{"compound": "gas-phase reaction Cu(acac)(PH3) → Cu(acac) + PH3", "system": "acac: acetylacetonato", "method": "a collision-limit estimate on ωB97M(2)//PBE0-D3(BJ)", "remark": "not checked against measurements", "log10 k_∞ (s⁻¹), upper bound, 200 °C": 0.8, "log10 k_∞ (s⁻¹), upper bound, 300 °C": 3.7, "log10 k_∞ (s⁻¹), upper bound, 400 °C": 5.7}
{"compound": "the gas-phase reaction Cr(CO)5(NCMe) → Cr(CO)4(NCMe) + CO", "system": "NCMe: acetonitrile", "method": "a collision-limit estimate on CCSD(T)//PBE0-D3(BJ)", "remark": "not checked against measurements; the program warned about an electronic state", "log10 k_∞ (s⁻¹), upper bound, 200 °C": 1.6, "log10 k_∞ (s⁻¹), upper bound, 300 °C": 4.6, "log10 k_∞ (s⁻¹), upper bound, 400 °C": 6.6}
{"compound": "gas-phase reaction HfCpF3 → HfCpF2 + F", "method": "a collision-limit estimate on CCSD(T)//PBE0-D3(BJ)", "remark": "not checked against measurements", "log10 k_∞ (s⁻¹), upper bound, 200 °C": -55.0, "log10 k_∞ (s⁻¹), upper bound, 300 °C": -42.5, "log10 k_∞ (s⁻¹), upper bound, 400 °C": -33.6}
{"compound": "gas-phase reaction IrH(PF3)4 → IrH(PF3)3 + PF3", "method": "a collision-limit estimate on ωB97M-V//PBE0-D3(BJ)", "remark": "not checked against measurements", "log10 k_∞ (s⁻¹), upper bound, 200 °C": 1.5}
{"compound": "the gas-phase reaction RuCl → Ru + Cl", "method": "a collision-limit estimate on CCSD(T)//PBE0-D3(BJ)", "remark": "not checked against measurements; spin-orbit coupling is treated only roughly; the program warned about an electronic state", "log10 k_∞ (s⁻¹), upper bound, 200 °C": -22.4, "log10 k_∞ (s⁻¹), upper bound, 300 °C": -15.8, "log10 k_∞ (s⁻¹), upper bound, 400 °C": -11.3}
{"compound": "gas-phase reaction OsO → Os + O", "method": "a collision-limit estimate on CCSD(T)//PBE0-D3(BJ)", "remark": "not checked against measurements; spin-orbit coupling is treated only roughly; a ground state's spin is unsure; the program warned about an electronic state", "log10 k_∞ (s⁻¹), upper bound, 200 °C": -37.0, "log10 k_∞ (s⁻¹), upper bound, 300 °C": -27.8, "log10 k_∞ (s⁻¹), upper bound, 400 °C": -21.3}
{"compound": "gas-phase reaction YCl2(OMe) → YCl2 + OMe", "method": "a collision-limit estimate on PBE0-D3(BJ)", "remark": "not checked against measurements", "log10 k_∞ (s⁻¹), upper bound, 200 °C": -33.8, "log10 k_∞ (s⁻¹), upper bound, 300 °C": -24.7, "log10 k_∞ (s⁻¹), upper bound, 400 °C": -18.3}
{"compound": "gas-phase reaction YMeCl2 → YCl2 + Me", "method": "a collision-limit estimate on r²SCAN-D4//PBE0-D3(BJ)", "remark": "not checked against measurements", "log10 k_∞ (s⁻¹), upper bound, 200 °C": -12.4, "log10 k_∞ (s⁻¹), upper bound, 300 °C": -7.3, "log10 k_∞ (s⁻¹), upper bound, 400 °C": -3.7}
{"compound": "gas-phase reaction IrCp(CO)(NCMe) → IrCp(CO) + MeCN", "system": "NCMe: acetonitrile", "method": "a collision-limit estimate on r²SCAN-D4//PBE0-D3(BJ)", "remark": "not checked against measurements; a ground state's spin is unsure", "log10 k_∞ (s⁻¹), upper bound, 200 °C": 0.8}
{"compound": "the gas-phase reaction In(SiCl3)Cl2 → InCl2 + SiCl3", "method": "a collision-limit estimate on ωB97M(2)//PBE0-D3(BJ)", "remark": "not checked against measurements", "log10 k_∞ (s⁻¹), upper bound, 400 °C": -0.3}
{"compound": "gas-phase reaction Cr(CO)5(NH3) → Cr(CO)4(NH3) + CO", "method": "a collision-limit estimate on r²SCAN-D4//PBE0-D3(BJ)", "remark": "not checked against measurements", "log10 k_∞ (s⁻¹), upper bound, 200 °C": 0.1, "log10 k_∞ (s⁻¹), upper bound, 300 °C": 3.3, "log10 k_∞ (s⁻¹), upper bound, 400 °C": 5.6}
{"compound": "the gas-phase reaction Sr(Me-amd)2 → Sr(Me-amd) + Me-amd", "system": "Me-amd: N,N'-dimethylacetamidinato", "method": "a collision-limit estimate on r²SCAN-D4//PBE0-D3(BJ)", "remark": "not checked against measurements", "log10 k_∞ (s⁻¹), upper bound, 200 °C": -20.5, "log10 k_∞ (s⁻¹), upper bound, 300 °C": -13.3, "log10 k_∞ (s⁻¹), upper bound, 400 °C": -8.3}
{"compound": "gas-phase reaction InH2(SiH3) → InH(SiH3) + H", "method": "a collision-limit estimate on ωB97M-V//PBE0-D3(BJ)", "remark": "not checked against measurements", "log10 k_∞ (s⁻¹), upper bound, 200 °C": -16.3, "log10 k_∞ (s⁻¹), upper bound, 300 °C": -10.6, "log10 k_∞ (s⁻¹), upper bound, 400 °C": -6.5}
{"compound": "gas-phase reaction Ca(C5Me5)2 → Ca(C5Me5) + C5Me5", "method": "a collision-limit estimate on ωB97M(2)//PBE0-D3(BJ)", "remark": "not checked against measurements", "log10 k_∞ (s⁻¹), upper bound, 200 °C": -18.9, "log10 k_∞ (s⁻¹), upper bound, 300 °C": -12.3, "log10 k_∞ (s⁻¹), upper bound, 400 °C": -7.6}
{"compound": "gas-phase reaction SnCp2 → SnCp + Cp", "method": "a collision-limit estimate on CCSD(T)//PBE0-D3(BJ)", "remark": "not checked against measurements", "log10 k_∞ (s⁻¹), upper bound, 200 °C": -11.1, "log10 k_∞ (s⁻¹), upper bound, 300 °C": -5.8, "log10 k_∞ (s⁻¹), upper bound, 400 °C": -2.0}
{"compound": "gas-phase reaction Cu(C5Me5) → Cu + C5Me5", "method": "a collision-limit estimate on PBE0-D3(BJ)", "remark": "not checked against measurements", "log10 k_∞ (s⁻¹), upper bound, 200 °C": -1.0, "log10 k_∞ (s⁻¹), upper bound, 300 °C": 2.1, "log10 k_∞ (s⁻¹), upper bound, 400 °C": 4.2}